Simulation summary

revPBE run on trigonal NiSi2 in P-3m1, (0001) slab, 15.9 Å slab finished: DOS near EF (about ±0.2 eV) = 0.431 states/eV per atom
LDA run on TiO2, (001) thin film, t ≈ 9 Å, outermost O atoms replaced with Se finished: DOS near EF (about ±0.2 eV) = 0.501 states/eV per atom, spin polarization around the Fermi energy = 50.92 %, maximum local spin moment = 0.439 μ_B
RPBE run on orthorhombic YNbSi4 in Amm2, (010) slab, 7.3 Å slab finished: DOS near EF (about ±0.2 eV) = 0.585 states/eV per atom
PBEsol run on cubic Mo in Im-3m, (311) slab, 6.6 Å slab finished: DOS near EF (about ±0.2 eV) = 0.946 states/eV per atom
r2SCAN+rVV10 run on tetragonal Ti2NbN3 in I4/mmm, (001) slab, 19.2 Å slab finished: DOS near EF (about ±0.2 eV) = 0.439 states/eV per atom
PW91 run on B20 NiSi finished: DOS near EF (about ±0.2 eV) = 0.350 states/eV per atom
PBE run on NbC in P63/mmc, (0001) surface, 6.7 Å film finished: DOS near EF (about ±0.2 eV) = 0.325 states/eV per atom
MS2 run on rock-salt InN, (001) slab, 13.9 Å slab (remark: doubtful) finished: DOS near EF (about ±0.2 eV) = 0.036 states/eV per atom
LDA run on cubic Tl2WCl6 in Fm-3m finished: DOS near EF (about ±0.2 eV) = 1.164 states/eV per atom
PBEsol run on MnP-type PtGe, (001) slab, 9.1 Å slab finished: DOS near EF (about ±0.2 eV) = 0.440 states/eV per atom
PBEsol run on TaSTe in I-4m2, (001) surface, 15.7 Å film finished: DOS near EF (about ±0.2 eV) = 0.521 states/eV per atom
PBE run on orthorhombic Si3C2Ge in Imm2, (100) slab, 4.7 Å slab finished: DOS near EF (about ±0.2 eV) = 0.554 states/eV per atom